## tetragonal LaPdZnSi₂ [#119]
r²SCAN results
electrons per atom (filled shells, Zn 3d): 9.9
band centre from the Fermi level (filled shells, Zn 3d): -7.79 eV
electrons per atom (filled shells, Si 3p): 3.1
band centre from the Fermi level (filled shells, Si 3p): -3.33 eV

## rhombohedral Rb₂TlNiF₆ [#148]
r2SCAN+U results
electrons per atom (filled shells, Rb 4p): 6.0
band centre from the valence band top (filled shells, Rb 4p): -9.67 eV
electrons per atom (filled shells, Tl 6s): 1.2
band centre from the valence band top (filled shells, Tl 6s): -3.83 eV
electrons per atom (filled shells, Tl 6p): 0.5
band centre from the valence band top (filled shells, Tl 6p): -5.13 eV

## Cs3LaBi2O6 [P-3m1]
r2SCAN+rVV10 results
electrons per atom (filled shells, Cs 5p): 5.9
band centre from the valence band top (filled shells, Cs 5p): -6.95 eV
electrons per atom (filled shells, La 5d): 1.3
band centre from the valence band top (filled shells, La 5d): -2.10 eV
electrons per atom (filled shells, La 4f): 0.3
band centre from the valence band top (filled shells, La 4f): -1.14 eV

## TiVWMo3 [P21/m]
r²SCAN results
electrons per atom (filled shells, Ti 3d): 2.8
band centre from the Fermi level (filled shells, Ti 3d): -1.65 eV
electrons per atom (filled shells, V 3d): 3.9
band centre from the Fermi level (filled shells, V 3d): -1.54 eV
electrons per atom (filled shells, W 5d): 5.0
band centre from the Fermi level (filled shells, W 5d): -2.35 eV

## monoclinic RbGeH₃ [#11]
r²SCAN results
electrons per atom (filled shells, Rb 4p): 6.0
band centre from the valence band top (filled shells, Rb 4p): -10.96 eV
electrons per atom (filled shells, Ge 4s): 1.5
band centre from the valence band top (filled shells, Ge 4s): -7.00 eV
electrons per atom (filled shells, Ge 4p): 2.8
band centre from the valence band top (filled shells, Ge 4p): -2.24 eV

## triclinic KGeH₂ [#1]
r²SCAN results
electrons per atom (filled shells, K 3p): 6.0
band centre from the valence band top (filled shells, K 3p): -14.21 eV
electrons per atom (filled shells, Ge 4s): 1.5
band centre from the valence band top (filled shells, Ge 4s): -7.30 eV
electrons per atom (filled shells, Ge 4p): 2.9
band centre from the valence band top (filled shells, Ge 4p): -2.06 eV

## orthorhombic LaFe₂Al₈ [#55]
r²SCAN results
electrons per atom (filled shells, Al 3p): 2.1
band centre from the Fermi level (filled shells, Al 3p): -3.63 eV

## monoclinic La₂Mo₃O₁₂ [#15]
r²SCAN results
electrons per atom (filled shells, O 2p): 4.7
band centre from the valence band top (filled shells, O 2p): -1.85 eV

## Ti2Fe2Rh2InAl [P-4m2]
r²SCAN results
electrons per atom (filled shells, Ti 3d): 2.8
band centre from the Fermi level (filled shells, Ti 3d): -2.11 eV
electrons per atom (filled shells, Fe 3d): 6.8
band centre from the Fermi level (filled shells, Fe 3d): -2.27 eV
electrons per atom (filled shells, Rh 4d): 8.4
band centre from the Fermi level (filled shells, Rh 4d): -3.10 eV

## monoclinic C₂HCsN₈ [#7]
r2SCAN+rVV10 results
electrons per atom (filled shells, Cs 5p): 6.0
band centre from the valence band top (filled shells, Cs 5p): -5.72 eV
electrons per atom (filled shells, C 2p): 2.5
band centre from the valence band top (filled shells, C 2p): -5.87 eV
electrons per atom (filled shells, N 2p): 3.4
band centre from the valence band top (filled shells, N 2p): -3.80 eV

## BaRh2Zn [Pmmn]
r²SCAN results
electrons per atom (filled shells, Ba 5p): 6.0
band centre from the Fermi level (filled shells, Ba 5p): -13.61 eV
electrons per atom (filled shells, Rh 4d): 8.6
band centre from the Fermi level (filled shells, Rh 4d): -2.15 eV
electrons per atom (filled shells, Zn 3d): 10
band centre from the Fermi level (filled shells, Zn 3d): -7.06 eV

## Ge2O3(SO4) [Pmn21]
r2SCAN+rVV10 results
electrons per atom (filled shells, O 2p): 4.9
band centre from the valence band top (filled shells, O 2p): -2.52 eV

## Sc6NbO12 [R-3]
r²SCAN results
electrons per atom (filled shells, Sc 3d): 1.2
band centre from the Fermi level (filled shells, Sc 3d): -2.33 eV
electrons per atom (filled shells, Nb 4d): 2.5
band centre from the Fermi level (filled shells, Nb 4d): -3.59 eV
electrons per atom (filled shells, O 2p): 4.9
band centre from the Fermi level (filled shells, O 2p): -1.87 eV

## triclinic C₃H₁₀CuO₈ [#2]
r2SCAN+rVV10 results
electrons per atom (filled shells, Cu 3d): 9.2
band centre from the valence band top (filled shells, Cu 3d): -2.04 eV
electrons per atom (filled shells, H 1s): 0.4
band centre from the valence band top (filled shells, H 1s): -7.29 eV
electrons per atom (filled shells, C 2p): 2.2
band centre from the valence band top (filled shells, C 2p): -6.16 eV

## Tl4Y3BiS8 [R-3m]
r2SCAN+rVV10 results
electrons per atom (filled shells, Tl 6s): 1.9
band centre from the valence band top (filled shells, Tl 6s): -4.57 eV
electrons per atom (filled shells, Tl 6p): 0.9
electrons per atom (filled shells, Y 4d): 1.7
electrons per atom (filled shells, Bi 6s): 2.0
band centre from the valence band top (filled shells, Bi 6s): -10.20 eV

## BiMn6O8(PO4) [F-43m]
r2SCAN+U results
electrons per atom (filled shells, P 3p): 1.1
band centre from the Fermi level (filled shells, P 3p): -7.56 eV
electrons per atom (filled shells, O 2p): 5.1
band centre from the Fermi level (filled shells, O 2p): -4.60 eV

## cubic LuV₂Al₂₀ [#227]
r²SCAN results
electrons per atom (filled shells, Lu 5d): 2.5
band centre from the Fermi level (filled shells, Lu 5d): -3.21 eV
electrons per atom (filled shells, Lu 4f): 14
band centre from the Fermi level (filled shells, Lu 4f): -5.50 eV
electrons per atom (filled shells, V 3d): 4.4
band centre from the Fermi level (filled shells, V 3d): -2.14 eV

## tetragonal KLi₂AsS₄ [#121]
r²SCAN results
electrons per atom (filled shells, K 3p): 6.0
band centre from the valence band top (filled shells, K 3p): -12.26 eV
electrons per atom (filled shells, As 4s): 1.4
band centre from the valence band top (filled shells, As 4s): -12.55 eV
electrons per atom (filled shells, As 4p): 2.7
electrons per atom (filled shells, S 3p): 4.9

## MnV3O9 [C2/c]
r2SCAN+U results
electrons per atom (filled shells, Mn 3d): 4.8
band centre from the valence band top (filled shells, Mn 3d): -3.71 eV
electrons per atom (filled shells, V 3d): 2.9
band centre from the valence band top (filled shells, V 3d): -4.12 eV
electrons per atom (filled shells, O 2p): 4.8
band centre from the valence band top (filled shells, O 2p): -3.16 eV

## tetragonal LaMnGe₃ [#107]
r²SCAN results
electrons per atom (filled shells, La 5d): 2.1
band centre from the Fermi level (filled shells, La 5d): -2.98 eV
electrons per atom (filled shells, La 4f): 0.2
band centre from the Fermi level (filled shells, La 4f): -1.57 eV
electrons per atom (filled shells, Mn 3d): 5.8
band centre from the Fermi level (filled shells, Mn 3d): -2.52 eV

## HfIr3Al2 [P4/mmm]
r²SCAN results
electrons per atom (filled shells, Hf 5d): 3.0
band centre from the Fermi level (filled shells, Hf 5d): -3.14 eV
electrons per atom (filled shells, Ir 5d): 8.1
band centre from the Fermi level (filled shells, Ir 5d): -3.32 eV
electrons per atom (filled shells, Al 3p): 2.2
band centre from the Fermi level (filled shells, Al 3p): -4.84 eV

## Ti2Fe2CoIrAl2 [P-4m2]
r²SCAN results
electrons per atom (filled shells, Ir 5d): 8.0
band centre from the valence band top (filled shells, Ir 5d): -3.76 eV
electrons per atom (filled shells, Al 3p): 2.5
band centre from the valence band top (filled shells, Al 3p): -3.58 eV

## PdGaAl [I4mm]
r²SCAN results
electrons per atom (filled shells, Pd 4d): 9.3
band centre from the Fermi level (filled shells, Pd 4d): -4.26 eV
electrons per atom (filled shells, Ga 4s): 1.1
band centre from the Fermi level (filled shells, Ga 4s): -7.04 eV
electrons per atom (filled shells, Ga 4p): 2.2
band centre from the Fermi level (filled shells, Ga 4p): -4.45 eV

## Zr3BrCl7 [P3m1]
r2SCAN+rVV10 results
electrons per atom (filled shells, Zr 4d): 2.8
electrons per atom (filled shells, Br 4p): 5.1
band centre from the valence band top (filled shells, Br 4p): -4.40 eV
electrons per atom (filled shells, Cl 3p): 5.4
band centre from the valence band top (filled shells, Cl 3p): -4.33 eV

## tetragonal PaOsPO [#129]
r²SCAN results
electrons per atom (filled shells, Pa 6d): 2.0
band centre from the valence band top (filled shells, Pa 6d): -4.71 eV
electrons per atom (filled shells, Pa 5f): 1.7
band centre from the valence band top (filled shells, Pa 5f): -2.21 eV
electrons per atom (filled shells, Os 5d): 6.8
band centre from the valence band top (filled shells, Os 5d): -3.59 eV

## hexagonal CaMg₁₄Ti [#187]
r²SCAN results
electrons per atom (filled shells, Ti 3d): 3.3
band centre from the Fermi level (filled shells, Ti 3d): -0.79 eV

## TaCoIrCu [F-43m]
r²SCAN results
electrons per atom (filled shells, Ta 5d): 4.0
band centre from the Fermi level (filled shells, Ta 5d): -3.22 eV
electrons per atom (filled shells, Co 3d): 7.8
band centre from the Fermi level (filled shells, Co 3d): -1.97 eV
electrons per atom (filled shells, Ir 5d): 8.0
band centre from the Fermi level (filled shells, Ir 5d): -3.39 eV

## cubic FrLiMoO₄ [#216]
r2SCAN+U results
electrons per atom (filled shells, Mo 4d): 3.4
band centre from the valence band top (filled shells, Mo 4d): -3.06 eV
electrons per atom (filled shells, O 2p): 4.9
band centre from the valence band top (filled shells, O 2p): -1.42 eV

## monoclinic Sc₄Fe₂In₅ [#10]
r²SCAN results
electrons per atom (filled shells, Sc 3d): 1.9
band centre from the Fermi level (filled shells, Sc 3d): -1.57 eV
electrons per atom (filled shells, Fe 3d): 6.8
band centre from the Fermi level (filled shells, Fe 3d): -2.08 eV
electrons per atom (filled shells, In 5s): 1.2
band centre from the Fermi level (filled shells, In 5s): -5.62 eV

## tetragonal Sc₂CoPt₃Si₄ [#115]
r²SCAN results
electrons per atom (filled shells, Si 3p): 3.0
band centre from the Fermi level (filled shells, Si 3p): -4.40 eV

## monoclinic TlCoRhSe₃ [#11]
r²SCAN results
electrons per atom (filled shells, Tl 6s): 1.9
band centre from the valence band top (filled shells, Tl 6s): -5.36 eV
electrons per atom (filled shells, Tl 6p): 1.0
electrons per atom (filled shells, Co 3d): 7.6
band centre from the valence band top (filled shells, Co 3d): -2.77 eV
electrons per atom (filled shells, Rh 4d): 8.0

## orthorhombic Sc₃Zr₂In [#26]
r²SCAN results
electrons per atom (filled shells, In 5p): 2.6
band centre from the Fermi level (filled shells, In 5p): -2.05 eV